In3SnBi2 in C2/c by r2SCAN+rVV10 → average Bader charge of In 0.16 e, average Bader charge of Sn -0.08 e, average Bader charge of Bi -0.20 e
PtCuSb₄ in P2₁/c by r2SCAN meta-GGA → Cu-site Vzz -1.15 ×10²¹ V/m², ηQ(Cu) 0.23, magnitude of e²qQ/h at the Cu site 6.13 MHz, highest nuclear quadrupole resonance frequency of copper 3.09 MHz